Calculated properties

At the r2SCAN+rVV10 level, EtCOOH adsorbed on fluorinated α-Al2O3(0001), with 15.3 bridging F per nm² (molecular adsorption, coverage 0.73 nm⁻²) shows a shortest nonbonded distance from adsorbate O to surface Al of 3.29 Å.